the reaction BH3* → BH2* + H* on Ir(211) precovered with 3.7 B per nm² (1.09 nm² cell) was studied in optB88-vdW//rev-vdW-DF2 (remark: the same calculation in rev-vdW-DF2 missed its lab check on clean surfaces' barriers; no saddle was found on the path; the top lies below the separated reactants or products), where its peak energy of the proposed reaction pathway with respect to the gaseous reactant equals -2.68 eV.